Task: estimate the AM05 result for CuAlSTe [Cc] (+3% biaxial strain in the (001) plane, other dimensions held).
Answer: computed electronic band gap 0.99 eV

Task: estimate the TPSS result for V<sub>3</sub>Ta<sub>4</sub> [P6/mmm].
Answer: near-Fermi-level density of states (DOS, window half-width ≈ 0.4 eV) 1.039 states/eV per atom

Task: estimate the DFT-LDA result for Ti2Au2NiCuZn2 [P-4m2].
Answer: near-Fermi-level density of states (DOS, window half-width ≈ 0.2 eV) 0.673 states/eV per atom

Task: estimate the PET-OMAD-S (machine-learned potential) result for WLi<sub>3</sub>O<sub>3</sub>F<sub>3</sub> [R3].
Answer: average volume per atom 10.3 A^3/atom

Q: What does r2SCAN meta-GGA give for MgAgAs-type NiLuSb (at a pressure of 12 GPa) (remark: without LO-TO splitting)?
A: The highest phonon wavenumber at q = 0 (without LO–TO splitting) is 227 cm^-1.

Q: What does HSE06 hybrid DFT give for CdZnSn2Sb4 [I-4]?
A: The enthalpy of formation is -0.11 eV atom⁻¹.

Task: estimate the DFT-LDA result for W<sub>4</sub>ZrSc [F-43m] (remark: doubtful: it includes the strain energy of another functional's geometry).
Answer: enthalpy of formation -0.04 eV atom⁻¹

Task: estimate the r2SCAN meta-GGA result for Zn<sub>4</sub>CaSeTe<sub>4</sub> [Imm2].
Answer: average volume per atom 29.9 A^3/atom

Q: What does r2SCAN meta-GGA give for Ga5P3Sb2 [I-4m2] (remark: without LO-TO splitting)?
A: The highest phonon wavenumber at q = 0 (without LO–TO splitting) is 354 cm^-1.

Task: estimate the DFT-LDA result for In<sub>2</sub>TaTi<sub>3</sub> [P4/mmm] (at a pressure of 10 GPa).
Answer: average volume per atom 16.3 A^3/atom

Task: estimate the PET-OMAD-S (machine-learned potential) result for YIn<sub>3</sub>Sc<sub>3</sub>N<sub>7</sub> [R3m].
Answer: shear modulus (VRH average) 100.0 GPa, E<sub>VRH</sub> 253.3 GPa, elastic tensor component C<sub>11</sub> 344.1 GPa, elastic tensor component C<sub>12</sub> 112.2 GPa, elastic tensor component C<sub>13</sub> 94.41 GPa and elastic tensor component C<sub>33</sub> 332.4 GPa

Q: What does SOGGA11 give for Al<sub>3</sub>In<sub>4</sub>P<sub>7</sub> [R3m]?
A: The enthalpy of formation is -0.42 eV atom⁻¹.

Q: What does PBEsol+D3(BJ) give for Ca<sub>5</sub>Sr<sub>3</sub>N<sub>4</sub>F<sub>4</sub> [Cm] (remark: doubtful: it includes the strain energy of another functional's geometry)?
A: The enthalpy of formation is -2.15 eV atom⁻¹.

Task: estimate the DFT (PBEsol) result for ZnCdCs<sub>2</sub>P<sub>2</sub> [P-6m2].
Answer: hole effective mass m<sub>h</sub>* harmonically averaged over directions 0.148 m_e

Task: estimate the optPBE-vdW result for Y<sub>3</sub>In<sub>2</sub>Sc<sub>2</sub>N<sub>7</sub> [R3m].
Answer: hole effective mass m<sub>h</sub>* harmonically averaged over directions 0.610 m_e

Q: What does PET-OMAD-S (machine-learned potential) give for fluorite-type In<sub>2</sub>Pt (+2.4% (111) biaxial strain, out-of-plane dimension fixed)?
A: The lowest zone-centre optic mode frequency (negative when imaginary) is 118.3 cm^-1.

Q: What does DFT (PBEsol) give for AlMgB<sub>4</sub> [P6/mmm] (SL with (m, n) = (2, 2))?
A: The theoretical density is 2.940 g/cm^3, the average nearest-neighbor distance is 1.960 Å, the lattice parameter a is 3.028 Å, the c-axis length is 13.45 Å, the average distance from Mg to its 12 nearest neighbors is 2.485 Å and the average distance from Al to its 12 nearest neighbors is 2.368 Å.

Task: estimate the LAK result for Ag<sub>2</sub>Si [P4/nmm].
Answer: near-Fermi-level density of states (DOS, window half-width ≈ 0.2 eV) 0.432 states/eV per atom

Task: estimate the HLE16 result for K3Au2Br [P4/mmm].
Answer: conduction-band effective mass 0.45 m_e

Q: What does WC give for hexagonal FeInO<sub>3</sub> (remark: not the ground state)?
A: The total magnetic moment per atom is 0.87 μ_B/atom.

Q: What does rVV10 give for ottemannite ditin trisulfide (-1% (001) biaxial strain)?
A: The lowest zone-centre optic mode frequency (negative when imaginary) is 31.69 cm^-1.

Task: estimate the PET-OMAD-S (machine-learned potential) result for Ga<sub>2</sub>CuAu<sub>4</sub>Y [P4/mmm].
Answer: average volume per atom 17.3 A^3/atom

Q: What does HSE06 hybrid DFT give for TaTiHfN<sub>3</sub> [I4mm]?
A: The computed electronic band gap is 0.00 eV.

Q: What does DFT-LDA give for GeSn4S5 [R-3m] (remark: doubtful: it includes the strain energy of another functional's geometry)?
A: The enthalpy of formation is -0.48 eV atom⁻¹.

Q: What does OFR2 give for Cu2InCoSe4 [I-42m] (remark: doubtful: it includes the strain energy of another functional's geometry)?
A: The enthalpy of formation is -0.33 eV atom⁻¹.

Task: estimate the r2SCAN meta-GGA result for IrTaGe [F-43m] (remark: without LO-TO splitting).
Answer: highest phonon wavenumber at q = 0 (without LO–TO splitting) 208 cm^-1

Task: estimate the DFT (PBEsol) result for γ′-trinickel aluminide [Pm-3m].
Answer: total magnetic moment per atom 0.17 μ_B/atom
Experimentally, it has a saturation moment per atom of 0.0575 μB (L12).

Task: estimate the DFT (PBEsol) result for Mg<sub>2</sub>Cd<sub>2</sub>SSe<sub>3</sub> [P3m1].
Answer: elastic tensor component C<sub>13</sub> 38.05 GPa, elastic tensor component C<sub>33</sub> 78.72 GPa, elastic tensor component C<sub>44</sub> 13.68 GPa, polycrystalline Poisson's ratio ν (Hill average) 0.366, longitudinal sound speed in the polycrystalline material 4.113 km s⁻¹ and aggregate shear-wave velocity V<sub>S</sub> 1.888 km s⁻¹

Task: estimate the rigid-ion Morse (force field) result for MgCa<sub>3</sub>O<sub>4</sub> [Cmmm] (uniaxially strained by +0.8% along [001]).
Answer: strain energy E<sub>s</sub> 0.360 meV per atom and uniaxial stress (tension positive) 1.129 GPa

Task: estimate the DFT (PBEsol) result for W7Ge [Pm-3] (on the lattice of V7Ge).
Answer: λ 0.534 and electronic mean free path at T = 300 K 4.939 nm

Task: estimate the HISS result for Fe<sub>2</sub>Pt<sub>5</sub>Ni [I4/mmm] (-3.6% (001) biaxial strain).
Answer: average volume per atom 14.0 A^3/atom

Task: estimate the DFT (PBEsol) result for Cr3WSb8 [P422] (-3.6% biaxial strain in the (110) plane, other dimensions held).
Answer: lowest zone-centre optic mode frequency (negative when imaginary) 56.73 cm^-1